DFT results

Ti4Al2CN (space group P-3m1), (10-10) surface, 5.2 Å film
functional: GGA-PBEsol
near-Fermi-level density of states (DOS, window half-width ≈ 0.2 eV): 0.812 states/eV per atom

orthorhombic RuB2(100) surface, 5.7 Å film
functional: LDA
near-Fermi-level density of states (DOS, window half-width ≈ 0.2 eV): 0.372 states/eV per atom

SnGe (space group Fmmm, orthorhombic)
functional: LDA
near-Fermi-level density of states (DOS, window half-width ≈ 0.2 eV): 0.342 states/eV per atom
average band velocity magnitude at EF: 9.804 10⁵ m/s

Hf2ZrTi2N5 (space group I4/mmm, tetragonal)
functional: PW91
near-Fermi-level density of states (DOS, window half-width ≈ 0.2 eV): 0.391 states/eV per atom

Ru2Rh(001) surface (space group C2/c, monoclinic), 4.2 Å film
functional: GGA-PBEsol
near-Fermi-level density of states (DOS, window half-width ≈ 0.2 eV): 1.365 states/eV per atom

Al2MnCu (space group P4/mmm), (110) surface, 4.0 Å film
functional: GGA-PBEsol
near-Fermi-level density of states (DOS, window half-width ≈ 0.2 eV): 0.598 states/eV per atom
degree of spin polarisation around EF: -22.64 %
largest atomic spin magnetic moment: 2.965 μ_B

Ni(111) surface, 4.0 Å film
functional: AM05
near-Fermi-level density of states (DOS, window half-width ≈ 0.2 eV): 1.975 states/eV per atom
degree of spin polarisation around EF: -82.19 %
largest atomic spin magnetic moment: 0.677 μ_B

Ag3Pd(111) surface (space group Pm-3m, cubic), 7.1 Å film
functional: RPBE
remark: doubtful
near-Fermi-level density of states (DOS, window half-width ≈ 0.2 eV): 0.175 states/eV per atom